Computed values

Calculations on Fe15Rh (Pm-3m) with r2SCAN yield a Bader partial charge averaged over Fe sites of 0.06 e and a Bader partial charge averaged over Rh sites of -0.87 e.
Calculations on C8H10 (P21/c) with r²SCAN+rVV10 yield a Bader partial charge averaged over C sites of -0.03 e and a Bader partial charge averaged over H sites of 0.03 e.